Calculated properties

1. MgCdTeS [P3m1]: DFT-HSE06 theoretical band gap 1.67 eV
2. Cu4CsSe3 [P4/mmm, #123]: DFT-r2SCAN theoretical band gap 0.00 eV
3. AlIn2As3 [Imm2, #44]: r2SCAN+rVV10 theoretical band gap 0.85 eV
4. AlSe [R3m, #160]: TASK theoretical band gap 2.13 eV